First-principles data

Formula & Symmetry & Case & Method & Remark & Substitutional energy [eV] \\
\hline
zirconium palladium arsenide (ZrPdAs) & P31m, #157 & Nb dopant on a Zr site (Nb_{Zr}), sublattice concentration 1/9 & r2SCAN-L & - & 1.47 \\
Cu2B2S3Se & C2 & Te substituting for S (site 2 of 2), 1 in 12 & MACE-MPA-0 (machine-learned potential) & - & 1.57 \\
silver cadmium tin selenide (Ag₂CdSnSe₄) & I4̄2m, #121 & Te dopant on a Se site (Te_{Se}), sublattice concentration 1/20 & LDA & doubtful: it includes the strain energy of another functional's geometry & 0.32 \\
Ir-In compound IrIn₆ & P4/mmm, #123 & Ni dopant on an Ir site (Ni_{Ir}), sublattice concentration 1/4 & MACE-MPA-0 (machine-learned potential) & - & 0.29 \\
Ni-Cu-Al compound Ni₃Cu₃Al₂ & R3m, #160 & Ag dopant on a Cu site (Ag_{Cu}) (next to 4 Al, 1 Cu and 3 Ni), sublattice concentration 1/12 & HSE06 & doubtful: it includes the strain energy of another functional's geometry & 0.82 \\
ordered Ba₀.₅Ca₀.₅ & R3̄m, #166 & Y dopant on a Ca site (Y_{Ca}), sublattice concentration 1/16 & vdW-DF2 & doubtful: it includes the strain energy of another functional's geometry & 0.64 \\
PtBiSe & P213 & Sb substituting for Bi, 1 in 8 & PET-OMAD-S (machine-learned potential) & - & -0.21 \\
magnesium heptaboride & Imma, #74 & Y dopant on a Mg site (Y_{Mg}) (12-fold site), sublattice concentration 1/4 & r2SCAN+D3(BJ)+SOC & - & 1.24 \\
AgHg₂BSe₄ & I4̄, #82 & Ga dopant on a Hg site (Ga_{Hg}) (site 1 of 2), sublattice concentration 1/8 & LDA & doubtful: it includes the strain energy of another functional's geometry & -0.18 \\
nickel boride (Ni₅B₃) & Fmmm, #69 & Pt dopant on a Ni site (Pt_{Ni}) (4-fold site), sublattice concentration 1/20 & PBEsol & - & 1.29 \\
TiCo6Si6 & P-31m & Sb substituting for Si (site 1 of 3), 1 in 18 & TM & doubtful: it includes the strain energy of another functional's geometry & 2.19 \\
BiInSb₂Te₆ & Cm, #8 & I dopant on a Te site (I_{Te}) (site 3 of 6), sublattice concentration 1/18 & r2SCAN+D3(BJ) & - & -0.04 \\